Simulation summary

Compound & Space group & Case & Method & Mean atomic volume [Å^3/atom] \\
\hline
YNiB2 & Amm2 & at 6 GPa & r2SCAN meta-GGA & 13.1 \\
BaAg$_2$SiSe$_2$S$_2$ & Fmm2 & - & HSE06 hybrid DFT & 24.9 \\
Ca$_2$PtAu & Amm2 & - & DFT (PBEsol) & 23.3 \\
CsBaBr$_3$ & R-3c & - & PET-OMAD-S (machine-learned potential) & 44.6 \\